Computed values

## Au₂CuCsS₂ in C2/m
PBEsol, with the gap widened to HSE06's results
electronic dielectric constant with a scissor shift to the HSE06 band gap: 5.1
static relative permittivity εr with the bandgap opened to match HSE06: 7.5